Task: estimate the DFT-PBE result for a sheet of SnGeS2TeSe (+2% uniaxial strain in its plane, at right angles to a shortest lattice vector) (remark: doubtful).
Answer: electronic density of states near the Fermi level (within about 0.2 eV) 0.249 states/eV per atom

Q: What does DFT-r2SCAN give for ScHf2TaO8 in I-4?
A: The computed band-gap energy is 4.21 eV.